DFT results

cubic yttrium(III) oxide in Ia-3, yttrium vacancy next to a hydrogen interstitial (V_{Y}–H_{i}), charge -1, spin 1/2, on the Y site with 6 O at a mean 2.28 Å, about C1 symmetry, nucleus: O with 3 Y at 2.19 to 2.21 Å and 1 H at 2.34 Å, 3.16 Å from the atom with the most spin
functional: HSE
remark: this charge is never the stable one
p-orbital spin population in the atom's PAW sphere: 0.023 electrons

alpha-aluminium oxide, magnesium on the aluminum site next to magnesium on the aluminum site (Mg_{Al}–Mg_{Al}), charge -1, spin 1/2, about C1 symmetry, nucleus: O with 3 Al at 1.84 to 1.92 Å and 1 Mg at 2.13 Å, 2.55 Å from the atom with the most spin
functional: HSE
p-orbital spin population in the atom's PAW sphere: 0.044 electrons